First-principles data

crystal & symmetry & case & theory & remark & result \\
\hline
C$_2$H$_5$* → CH$_3$* + CH$_2$* on TiSi$_2$(021) (C49, Si-term., a < c < b) & - & - & harmonic transition-state theory on r2SCAN+rVV10//rev-vdW-DF2 & the same calculation in rev-vdW-DF2 missed its lab check on barriers & log10 of the forward rate constant in s⁻¹ (200 °C) -9.1; log10 of the forward rate constant in s⁻¹ (300 °C) -5.1; log10 of the forward rate constant in s⁻¹ (400 °C) -2.3; log10 of the backward rate constant in s⁻¹ (300 °C, per site at unit coverages) -7.1 \\
the reaction N2H4* → 2 NH2* on Ru(0001) precovered with 5.9 NH per nm² & - & 1.02 nm² cell & r2SCAN+rVV10//rev-vdW-DF2 & the same calculation in rev-vdW-DF2 missed its lab check on clean surfaces' barriers & activation barrier from the adsorbed reactant 0.39 eV; energy of the transition state less that on the clean surface, both relative to the gas 0.51 eV \\
adsorbed N$_2$ on Mo(110) with preadsorbed O at 10.7 atoms/nm² & - & 1.12 nm² of surface per periodic cell & r2SCAN+rVV10//rev-vdW-DF2 & the same calculation in rev-vdW-DF2 missed its lab check on clean surfaces; the layer has a lower arrangement that the search missed & adsorption energy (negative if bound) -0.72 eV; change in adsorption energy from the clean surface (positive if weaker) 1.08 eV \\
electron-impact dissociative attachment of WHCl$_2$ gas forming WCl$_2$ and H⁻ & - & - & CCSD(T)//ωB97X-D3(BJ) & not checked against measurements; a ground state's spin is unsure & thermochemical threshold energy at 0 K 2.23 eV \\
gas-phase reaction PMe → P + Me & - & - & PBE0-D3(BJ) & - & bond dissociation enthalpy at 298 K 278.8 kJ/mol; reaction entropy at 298 K and 1 bar 114 J/(mol K) \\
amorphous SiO$_2$ with 4.1 OH/nm² & - & reaction C7H18NO2Si* + H* → C3H9N + C4H10O2Si* at a full inhibitor layer of (3-aminopropyl)triethoxysilane (bound by APTES + H* → SiC7H18NO2* + C2H6O; 1.4 per nm²), cell footprint 1.45 nm² & ωB97M-V//r2SCAN+rVV10 & r2SCAN+rVV10 missed its lab check on layers' densities and losses; one patch of a glass that a learned potential made; the slab has a lower form & reaction energy (to the adsorbed products) 0.66 eV; reaction energy (to the separated products) 1.26 eV; desorption energy of the gaseous product 0.61 eV \\
underdense amorphous InGaZnO$_4$ of density 5.24 g/cm³ & - & In atom (with a share of the trapped electrons; neighbours O at 2.12, 2.29 and 2.41 Å; nearest metal Ga at 3.07 Å; 4.04 Å from the defect) at interstitial H (charge -1; as a hydroxyl; nearest metals Ga at 2.4 Å, Zn at 2.5 Å, Ga at 3.1 Å, Ga at 3.6 Å and Zn at 3.6 Å) & r2SCAN ΔSCF & not checked against measurements; a learned potential made the glass; it may ionize in a larger cell; metals trap two of the electrons, and in HSE06 such forms are almost never as stable as charge +1; includes a lasting rearrangement of the glass; without the cell's charged background, about 0.2 eV higher per unit of positive charge & core-level In 3d binding-energy shift (relative to its element's mean in the defect-free film) -0.64 eV \\
2H-MoS2 & P63/mmc & interstitial W & DD-RSH-CAM & a lower state may be missing; spin-orbit coupling matters here, and is left out; less sure for a partly filled d or f shell; this method missed its lab check & transition level above valence band (+3/+2) 0.39 eV; transition level below conduction band (+3/+2) 1.07 eV \\
amorphous indium gallium zinc oxide with an atomic ratio of In:Ga:Zn = 1:1:2 & - & Zn atom (neighbours O at 1.88, 1.93 and 2.16 Å; H at 1.67 Å; nearest metal In at 3.00 Å; 1.67 Å from the defect) at interstitial H (charge -1; as H on metal; nearest metals Zn at 1.7 Å, Zn at 1.9 Å, In at 2.2 Å, Zn at 2.7 Å and Ga at 3.5 Å) & HSE06 on r2SCAN geometries & such values missed their lab check; a learned potential made the glass; usually not the lowest form at this charge & quadrupole coupling C_Q of ⁶⁷Zn 31.5 MHz; field-gradient asymmetry η 0.41 \\
a-Ga$_2$O$_3$ & - & O vacancy (charge +1; the missing O was bonded to 3 Ga; nearest metals Ga at 1.6 Å, Ga at 1.9 Å, Ga at 2.3 Å, Ga at 3.0 Å and Ga at 3.7 Å) & LAK on r2SCAN geometries & not checked against measurements; a learned potential made the glass; this form is never the stable one in HSE06 & standard deviation of the whole ESR pattern from In, Ga and H hyperfine splittings 84.8 mT; standard deviation of the whole ESR pattern from In, Ga and H hyperfine splittings (without the nucleus that adds most) 13.7 mT; participation ratio of the spin (as a share of a cell of about 180 atoms) 0.035 \\
H-covered Si(110) surface, apart from the reacting sites & - & reaction Br* + H* → HBr(g) (recombinative desorption) at two bonded surface atoms (Ge-Br and Ge-H), cell cross-section 1.25 nm² parallel to the surface & HSE06-D3(BJ)//r2SCAN+rVV10 with a ωB97M-V cluster correction & not checked against measurements & reaction energy (to the separated products) 2.44 eV; reaction energy (to the adsorbed products, before desorption) 2.05 eV; desorption energy of the gaseous product 0.39 eV \\
gas-phase reaction e + (SiCl$_3$)$_2$O → SiCl$_3$OSiCl$_2$ + Cl⁺ + 2e & - & parent molecule: hexachlorodisiloxane & PBE0-D3(BJ)//ωB97X-D3(BJ) & not checked against measurements & thermochemical threshold energy at 0 K 17.66 eV \\